Computed values

crystal	symmetry	case	theory	remark	result	measured
Ti-Fe-Ga compound Ti3Fe2Ga3	P-62m	-	vdW-DF2	doubtful: it includes the strain energy of another functional's geometry	formation enthalpy -0.2 eV atom⁻¹	-
Ga5N2As3	I-4m2	-	HSE	-	calculated bandgap 0.8 eV	-
PtAgZn2	Fm-3m	-	N12	-	c44 76.15 GPa; ν_VRH 0.407	-
PtAu2	I4/mmm	-	GGA-PBEsol	-	phonon-induced electrical resistivity parallel to the basal plane at 300 K 3.191 micro-ohm cm; e-ph resistivity at 300 K (I ∥ c) 3.364 micro-ohm cm; λ 0.163; conduction-electron mean free path at 300 K 29.73 nm	-
ferroelectric orthorhombic HfO2	-	+2.4% shear strain between [100] and [010]	HSEsol	-	calculated smallest valence-to-conduction band gap at the same k-point 6.132 eV	unstrained HfO2 (phase not stated): smallest direct gap 5.9 eV
BeZnHg4TeSe5	Cm	-	r²SCAN	-	formation enthalpy -0.4 eV atom⁻¹	-
MgCdHg2S4	Pm	-	GGA-PBEsol	-	calculated smallest valence-to-conduction band gap at the same k-point 0.693 eV	-
La-Y-Sn compound LaYSn2	P4/mmm	-	GGA-PBEsol	-	lowest zone-center optical phonon frequency (negative if imaginary) 64.68 cm^-1	-